Compound & System & Method & Remark & Stable charge across the gap of β-Ga2O3 [e] \\
\hline
Al on Ga's site with added H near the interface of amorphous SiO2 on β-Ga2O3(-201) & 2.5 Å into the β-Ga2O3 from interface 1 & r²SCAN & one site in one model; shallow levels aren't counted & 1 \\